Calculated properties

PBE run on fcc Ni, (1 1 1) face, film thickness 12.2 Å finished: work function = 5.03 eV [experimental value: work function 5.22 eV (fcc, single crystal, (111) face, thermionic emission)]
PBE+D3(BJ) run on rocksalt MgO, (1 1 0) face, film thickness 16.5 Å finished: ionization potential = 4.66 eV [experimental value: MgO (Fm-3m): ionisation energy 6.7 eV (MIES)]
AM05 run on Li4ZrPbO6 in #5 finished: energy of mixing from Li2ZrO3 and Li2PbO3 in the C2/c structure = 17.33 meV/atom
HSE06 run on ordered PbS0.5Te0.5 in #166 finished: computed smallest direct gap = 0.889 eV
r2SCAN run on Heusler Co2MnSi finished: density of states within about 0.4 eV of the Fermi level = 0.281 states/eV per atom, largest spin moment on one atom = 3.059 μB [experimental value: ordered moment 3.57 μB (Heusler, for Mn)]
SevenNet-0 (machine-learned potential) run on YFe2Si2 in I4/mmm, (100) surface, 5.9 Å film finished: surface energy = 1.90 J/m²
PBEsol run on SnSi3 in R3m, B substituting for Si (site 2 of 6), 1 in 24 finished: lattice constant a = 3.978 Å, lattice constant c = 39.66 Å, mean distance from the doped site to its 4 nearest neighbours = 2.202 Å, change in volume per atom = -2.838 %
optB88-vdW run on ordered W0.5Mo0.5Se2 in #59, freestanding sheet, 2 layers thick finished: ionization potential = 5.18 eV
PET-OMat-S (machine-learned potential) run on Sr2SbVO6 in #225 finished: Poisson's ratio (Hill average) = 0.312, longitudinal speed of sound in a polycrystal = 6.483 km/s, transverse speed of sound in a polycrystal = 3.387 km/s, elastic Debye temperature = 479.3 K
LAK run on Al6SbP2As3 in #157, (10-10) face, film thickness 18.1 Å (remark: doubtful: it includes the strain energy of another functional's geometry) finished: surface energy = 0.87 J/m²
PBE run on Hf2Sn2SeS3Te4, sheet finished: energy of formation = -0.62 eV per atom
PBEsol run on ZrVWC2 in #160, (11-20) face, film thickness 6.2 Å finished: density of states within about 0.2 eV of the Fermi level = 0.763 states/eV per atom
PBEsol run on Ti2NbCN2 in #156, neutral vacancy on the titanium sublattice (V_Ti) (next to 6 N), 24-atom supercell, referenced to the pure elements finished: defect formation energy = 3.91 eV
r²SCAN+D3(BJ) run on Ga3Al2P2As3 in #44, (1 0 0) face, film thickness 8.0 Å (remark: doubtful: the k-points may have missed a band edge, or a crossing of bands) finished: computed band gap = 1.54 eV
r²SCAN+D4 run on In6TeSSe4 in #8 finished: hole mass (harmonic mean over directions) = 0.216 m_e
PBE+D3(BJ) run on LiAg2Cd in #123, (1 1 0) face, film thickness 9.1 Å finished: work function = 3.71 eV